Simulation summary

HSE06 run on C4Si [R-3m], (10-11) slab, 4.8 Å film finished: calculated bandgap energy = 0.00 eV
rev-vdW-DF2 run on orthorhombic germanium monosulfide [Pnma], freestanding sheet, 2 layers finished: CBM effective mass = 1.28 mₑ
r²SCAN run on Zn2CdMgO4 [Pm], neutral interstitial Li, 32-atom cell, from the pure elements finished: E_form = -0.30 eV
rev-vdW-DF2 run on α-Pb3SO6, freestanding sheet, 1 layer finished: electron affinity χ = 3.44 eV
r2SCAN+rVV10 run on iron palladium (FePd) [P63/mmc], (10-10) slab, 4.6 Å film finished: vacuum work function = 4.73 eV
PBE run on Al3CuAg2 [P3m1], neutral vacant Cu site, 24-atom cell, from the pure elements finished: E_form = 0.83 eV
PBEsol run on ordered Nb0.5Ta0.5Co3 [P4/mmm] finished: D(E) averaged from about 0.4 eV below to about 0.4 eV above EF = 1.058 states/eV per atom
PBE run on MoNaO3 [R-3c] finished: D(E) averaged from about 0.4 eV below to about 0.4 eV above EF = 0.217 states/eV per atom
LDA run on Bi2O2BrCl [Imma], Cd at the Bi position (site 2 of 2), 1 in 8 finished: calculated largest spacing between adjacent energy levels near the Fermi level = 2.279 eV, calculated gap between the highest occupied and lowest unoccupied levels = 0.000 eV
r²SCAN run on Ti2CaSrO6 [I-42m], neutral vacant Ca site, 40-atom cell finished: max. atomic spin moment ms = 0.115 μ_B
PBE run on B20 nickel monosilicide [P213], (001) slab, 4.5 Å film finished: surface energy γ = 0.93 J/m²
PBEsol run on Ga2AlIn3S3Se3, freestanding sheet (remark: doubtful: the cell and its end members may not have kept one structure) finished: mixing enthalpy ΔH_mix with respect to InGaSSe and InAlSSe in the same 2D structure = -1.606 meV atom⁻¹
PET-OMat-S (machine-learned potential) run on carobbiite (potassium fluoride), (110) slab, 3.8 Å film finished: surface energy γ = 0.35 J/m²
r²SCAN run on nickeline (NiAs) [P63/mmc], (10-10) surface, 6.2 Å film finished: average nearest-neighbor distance = 2.353 Å, slab thickness between the outermost nuclei = 4.950 Å, separation of the closest pair of atoms = 2.333 Å
PBE+D3 run on Ga3Al2PSb3As [Cm] (remark: doubtful: it includes the strain energy of another functional's geometry) finished: heat of formation = -0.26 eV/atom
LDA run on Co2BeSi [Fm-3m] finished: D(E) averaged from about 0.2 eV below to about 0.2 eV above EF = 0.391 states/eV per atom, Fermi-surface average of vF = 3.347 10⁵ m/s
r²SCAN run on B2 nickel monoaluminide, (110) slab, 8.1 Å film finished: D(E) averaged from about 0.2 eV below to about 0.2 eV above EF = 0.474 states/eV per atom
PBE0@PBE run on greenockite (cadmium(II) sulfide), (11-20) slab, 4.1 Å film finished: electron affinity χ = 3.16 eV; vs experiment: CdS (P63mc): electron affinity = 4.5 eV (n-type)
LAK run on RuZrBa2O6 [Fm-3m] (remark: doubtful: it includes the strain energy of another functional's geometry) finished: heat of formation = -2.87 eV/atom
PBEsol run on Ca2P [R-3m], (11-20) slab, 18.7 Å film finished: vacuum work function = 2.96 eV
r²SCAN run on ordered Hf0.75Zr0.25C [Pmmm], vanadium at the Zr position, 1 in 4 finished: D(E) averaged from about 0.4 eV below to about 0.4 eV above EF = 0.167 states/eV per atom
rSCAN run on MoSeTe [P-3m1], freestanding sheet, 2 layers finished: calculated bandgap energy = 1.16 eV
PBEsol run on ThCr2Si2-type Co2SrP2, (101) slab, 3.5 Å film finished: average nearest-neighbor distance = 2.315 Å, slab thickness between the outermost nuclei = 2.412 Å, separation of the closest pair of atoms = 2.127 Å
PBE+D3(BJ) run on Mo2WTaS8 [P-6m2], neutral vacant S site (site 2 of 4), 36-atom cell finished: D(E) averaged from about 0.4 eV below to about 0.4 eV above EF = 0.226 states/eV per atom
r²SCAN run on Hf3ZrN4 [Imm2], (100) surface, 4.7 Å film (remark: doubtful: it includes the strain energy of another functional's geometry) finished: surface energy γ = 2.78 J/m²
rev-vdW-DF2 run on Mo3WS4Te4 [P3m1], Br at the Te position (site 1 of 4), 1 in 12 finished: lattice parameter a = 3.336 Å, average distance from the dopant site to its 3 nearest neighbors = 2.626 Å, relative change in volume per atom = -0.817 %
r²SCAN run on InAlN2 [P3m1] finished: lattice parameter a = 3.309 Å, c-axis length = 5.457 Å
PET-OMat-S (machine-learned potential) run on Be2YNbSi2 [P-3m1], (11-20) surface, 5.6 Å film finished: surface energy γ = 1.67 J/m²
PBE run on InAg3 [C2/m], Pb at the In position, 16.7% Pb finished: D(E) averaged from about 0.4 eV below to about 0.4 eV above EF = 0.293 states/eV per atom
PBE+D3(BJ) run on Td-tungsten telluride, freestanding sheet, 2 layers finished: average nearest-neighbor distance = 2.747 Å, vertical height h between the lowest and highest atoms = 11.07 Å, average spacing between adjacent layers = 6.882 Å
PBEsol run on ordered Sc0.5In0.5N [Pmm2], neutral vacant N site (site 2 of 6), 24-atom cell finished: calculated largest spacing between adjacent energy levels near the Fermi level = 0.878 eV, calculated gap between the highest occupied and lowest unoccupied levels = 0.000 eV
PBEsol run on Hf3Ge2 [P4/mbm] finished: volume per atom = 18.4 Å^3/atom